Calculated properties

Crystal, Space group, Case, Functional, Remark, Result
inward F diffusion step at the RhAl(110) surface terminated by Al and Rh, -, "1.3 F atoms/nm², from its most stable site on the surface to that 2.15 to 4.3 Å deep", r2SCAN+rVV10 + harmonic transition-state theory on rescaled rev-vdW-DF2 geometries and vibrations, "not checked against measurements; has an imaginary mode, so a lower structure may lie near", rate constant at 200 °C expressed as log₁₀(k/s⁻¹) -43.5; rate constant at 300 °C expressed as log₁₀(k/s⁻¹) -33.9; rate constant at 400 °C expressed as log₁₀(k/s⁻¹) -27.2
rutile GeO2, P42/mnm, "F on O's site next to a vacancy of Ge, charge -3, atom: O with 2 Ge at 1.75 to 1.76 Å, 2.0 Å from the defect", HSE06 ΔSCF on r2SCAN geometries, such values missed their lab check, "E_B(O 1s) − E_B(O 1s, perfect crystal) -2.69 eV"
"amorphous Si3N4 film surface with NH2 and NH site densities of 4.3 and 4.3 nm⁻², respectively", -, "reaction Ru(C6H6)(chd) → Ru(C6H6)* + chd (Ru(C6H6)(chd) = (benzene)(1,3-cyclohexadiene)ruthenium), 1.16 nm² supercell", r2SCAN+rVV10, "this method missed its lab check on barriers; a lower path may exist; from a constrained structure, not a true saddle; its edge-sharing tetrahedra may be unusually reactive; one patch of a glass that a learned potential made; the slab has a lower form", reaction barrier from the adsorbed state 2.73 eV; E_TS relative to the separated reactants 1.82 eV
gas-phase dissociative electron attachment e⁻ + In(EtCp)Me2 → In(EtCp)Me + CH3⁻, -, -, ωB97M-V//ωB97X-D3(BJ), not checked against measurements, thermochemical threshold at 0 K 2.52 eV
the reaction CC(C)CHCHCC* → CCHCHC(C)C* + C* on Ru(10-15), -, -, rev-vdW-DF2, this method missed its lab check, activation barrier relative to the adsorbed reactant 1.75 eV
free-standing (100) slab of polar orthorhombic (Pca21) Hf0.5Zr0.5O2 with 4 cation layers, -, "[001] polar axis, Hf and Zr on alternating atomic planes, H2O adsorbed on both surfaces at 2 per 26 Å² each", r2SCAN+rVV10, not checked against measurements; sensitive to the arrangement of H; the k-mesh can miss a band edge, ionization energy at the positive polar face 6.15 eV; IP on the negative side of the polarization 6.46 eV; electron affinity (EA) on the face with positive polarisation charge 1.57 eV; P− surface electron affinity 1.88 eV; calculated VBM–CBM gap (counting any surface states) 4.58 eV
SiO2 on Si(001) (model 3), -, "Si dangling bond (backed by three Si, a model of the Pb1 centre) near the interface, 1.0 Å into the Si from interface 1, total charge 0, reaction: Si• + H2 → Si-H + H", RPBE, one path at one site in one model; the same calculation in HSE06 missed its lab check, energy of the reaction-path starting point relative to the neutral dangling bond and H2 at infinite separation 0.41 eV; apparent reaction barrier measured from the isolated neutral dangling bond and gaseous H2 1.74 eV; relative energy of the final state (zero: separated neutral dangling bond and H2 gas molecule) 1.57 eV; E(separated products) − E(separated reactants) 1.46 eV
the third transition state in the aqueous cleavage of the Si-N bond of Si(OH)3-NHSiH3 (a cluster model of silicon nitride) by water (helped by NH3), -, "3 further explicit waters, etchant at 1 mol/L, associative path; at this point: H transfer", ωB97M-V/SMD//B3LYP-D4, -, Si–N(leaving group) Wiberg bond index 0.51; IAO atomic charge at the Si centre 1.83 e; IAO charge on the leaving N -1.08 e
"CHF3 on the monoclinic HfO2(-111) facet, hydroxylated with 2.3 terminal and 2.3 bridging OH per nm² and carrying 2.3 H2O per nm²", -, molecularly adsorbed at 0.76 per nm², rev-vdW-DF2//r2SCAN+rVV10, not checked against measurements, "energy of adsorption, negative when adsorption is favorable -0.43 eV"
an O vacancy with added H near the interface of amorphous Al2O3 on amorphous InGaZn4O7, -, 2.2 Å into the amorphous InGaZn4O7 from interface 1, r2SCAN meta-GGA, one site in one model; the passivant doesn't stay bonded at the defect; not checked against measurements, "binding energy (positive if bound) relative to interstitial H 6.9 Å into the amorphous InGaZn4O7, Fermi level at the CBM of amorphous InGaZn4O7 -0.37 eV"
amorphous InGaZnO4, -, "Ga atom (bonded to 4 O at 1.86 to 1.90 Å), defect-free, quenched sample 5", r2SCAN with semicore states, such values missed their lab check; a learned potential made the glass, ⁷¹Ga quadrupole coupling C_Q (eQV_zz/h) -12.3 MHz
Ti2N, No. 136, "vacancy-mediated migration of Pt, on the Ti sublattice, in a pair with one Ti vacancy", PBEsol on r2SCAN geometries, not checked against measurements, "vacancy–solute binding energy, positive for attraction 0.66 eV"